Calculated properties

| compound | symmetry | case | functional | remark | result |
|---|---|---|---|---|---|
| La7In intermetallic | Fm-3m, No. 225 | point defect Ga_In, substituted fraction x = 1/4 | r²SCAN+SOC | - | DOS within ~0.4 eV of E_F 1.359 states/eV per atom |
| Y10Ga3Bi3 | P-62m | neutral Y vacancy (next to 2 Bi, 3 Ga and 10 Y), 32-atom cell | PBEsol | - | DOS within ~0.4 eV of E_F 0.916 states/eV per atom |
| AsNb3Te3 | P63/m, No. 176 | point defect I_Te, substituted fraction x = 1/18 | PBEsol | - | DOS within ~0.4 eV of E_F 0.454 states/eV per atom |
| zirconium vanadium oxide (ZrVO4) | P2/c, No. 13 | neutral point defect v_Zr, 24-atom supercell | PBEsol | - | DOS within ~0.4 eV of E_F 0.000 states/eV per atom; M_tot per cell 0.000 μB; highest spin moment of any atom 0.000 μB |
| SnPtGe | F-43m | Bi substituting for Ge, 1 in 8 | SCAN+rVV10 | - | DOS within ~0.4 eV of E_F 0.412 states/eV per atom |
| AlGa4N2P3 | R3m, No. 160 | point defect Ge_Ga (site 3 of 4), substituted fraction x = 1/12 | HSE06 | - | DOS within ~0.4 eV of E_F 0.066 states/eV per atom |
| Sr3YPt8 intermetallic | Cm, No. 8 | neutral point defect V_Pt (site 1 of 4), 36-atom supercell | r2SCAN | - | DOS within ~0.4 eV of E_F 0.555 states/eV per atom |
| Ni4CuIn intermetallic | F-43m, No. 216 | point defect Ag_Ni, substituted fraction x = 1/16 | LDA | not the ground state; doubtful | DOS within ~0.4 eV of E_F 0.994 states/eV per atom |
| C3Sn2Zr5 | P-1, No. 2 | neutral point defect V_Zr (site 3 of 3), 30-atom supercell | HISS | - | DOS within ~0.4 eV of E_F 0.259 states/eV per atom |
| MoPd9Ag2 intermetallic | P4/mmm, No. 123 | - | optB88-vdW | - | DOS within ~0.4 eV of E_F 0.990 states/eV per atom |
| TiWPt2Al4 intermetallic | Pmm2, No. 25 | neutral point defect Pt_Al (site 4 of 4), 32-atom supercell | rev-vdW-DF2 | - | DOS within ~0.4 eV of E_F 0.634 states/eV per atom |
| Nb2WTiSi4 | Pmm2 | Ta substituting for W, 1 in 4 | r²SCAN+SOC | - | DOS within ~0.4 eV of E_F 0.462 states/eV per atom |
| platinum telluride (PtTe2) | P-3m1, No. 164 | point defect Ta_Pt, substituted fraction x = 1/9 | r2SCAN | doubtful: it relaxed to a cell whose proportions differ from the given one's by over 8% | DOS within ~0.4 eV of E_F 0.378 states/eV per atom |
| BaHg2 | Imma | Au substituting for Hg, 1 in 16 | HSE06 | - | DOS within ~0.4 eV of E_F 0.641 states/eV per atom |
| Cs2PdCuCl6 | I4/mmm | neutral Cl vacancy (next to 1 Cu and 1 Pd), 30-atom cell | r²SCAN+SOC | - | DOS within ~0.4 eV of E_F 0.259 states/eV per atom |
| Ir5Rh2Co7 | P3m1 | Pt substituting for Co (site 6 of 7), 14.3% Pt | r2SCAN | - | DOS within ~0.4 eV of E_F 0.978 states/eV per atom; near-E_F spin polarization -26.03 %; highest spin moment of any atom 2.166 μB |
| Sc2ZrS3 | P63/mmc | - | vdW-DF-C09 | - | DOS within ~0.4 eV of E_F 0.468 states/eV per atom |
| zirconium lead telluride (Zr5Pb3Te) | P63/mcm, No. 193 | point defect Ti_Zr (8-fold site), substituted fraction x = 1/20 | r2SCAN | - | DOS within ~0.4 eV of E_F 0.482 states/eV per atom |
| NbSe2 | P63/mmc | Ru substituting for Nb (site 2 of 2), 1 in 16 | rev-vdW-DF2 | - | DOS within ~0.4 eV of E_F 0.513 states/eV per atom |
| ZrTi3N4 | I4/mmm | - | HSE06 | - | DOS within ~0.4 eV of E_F 0.343 states/eV per atom |
| CaCuO2 | P4/mmm | Cd substituting for Cu, 25% Cd | HSE06 | - | DOS within ~0.4 eV of E_F 0.120 states/eV per atom |
| Pt9InSn2 intermetallic | P4/mmm, No. 123 | - | rev-vdW-DF2 | - | DOS within ~0.4 eV of E_F 0.442 states/eV per atom |
| lanthanum nickel phosphide (La2Ni3P4) | P-4m2, No. 115 | neutral point defect V_Ni (site 2 of 3), 36-atom supercell | PBEsol | - | DOS within ~0.4 eV of E_F 0.417 states/eV per atom |
| Ti6GaSn2 intermetallic | P31m, No. 157 | neutral point defect C_i, 27-atom supercell | PBEsol | - | DOS within ~0.4 eV of E_F 0.897 states/eV per atom |